r2SCAN+rVV10 + transition-state theory with a kT/h prefactor predicts that a regular Si-N bond near the interface of Si2N2O on Si(001) (2.2 Å into the amorphous Si2N2O from interface 1, total charge 0, reaction: Si-N + H2 → Si-H + H-N) (remark: one path at one site in one model; not checked against measurements) has an order of magnitude, log10(k/s⁻¹), of the forward rate with zero-point vibrational energy correction at 125 °C of 1.6, an order of magnitude, log10(k/s⁻¹), of the forward rate with zero-point vibrational energy correction at 400 °C of 6.4, a log10 of the backward rate constant in s⁻¹, including ZPE correction, at 125 °C of -6.9 and a log10 of the backward rate constant in s⁻¹, including ZPE correction, at 400 °C of 1.4. LAK + Boltzmann transport with a constant mean free path predicts that TiP-type ZrAs in P63/mmc (r2SCAN structure) (remark: the same calculation in r2SCAN missed its lab check) has an apparent carrier conc. n_Hall at 295 K (from magnitude of avg. R_H) of 0.637 ×10²² cm⁻³ and a Hall mobility per nanometre of carrier mean free path (T = 295 K) of 3.62 cm²/(V s). B2GP-PLYP-D3(BJ)//ωB97X-D3(BJ) predicts that the gas-phase dissociation SiH3(CH2SiMe3) → SiH3 + CH2SiMe3 (remark: not checked against measurements) has a bond dissociation energy (BDE) at 0 K of 3.71 eV. collision-limit rate theory on ωB97M-V//ωB97X-D3(BJ) predicts that the gas-phase protolysis Cu(acac)2 + CH3OH → Cu(CH3O)(acac) + Hacac (Hacac: acetylacetone (enol), acac: acetylacetonate) (remark: this method missed its lab check on rates; no saddle was found, and the real rate may be far lower) has a log10 of the upper-bound bimolecular rate constant in cm³/(molecule·s) at 100 °C (high-pressure limit) of -21.8, a log10 of the upper-bound bimolecular rate constant in cm³/(molecule·s) at 200 °C (high-pressure limit) of -18.7, a log10 of the upper-bound bimolecular rate constant in cm³/(molecule·s) at 300 °C (high-pressure limit) of -16.7 and a log10 of the upper-bound bimolecular rate constant in cm³/(molecule·s) at 400 °C (high-pressure limit) of -15.2.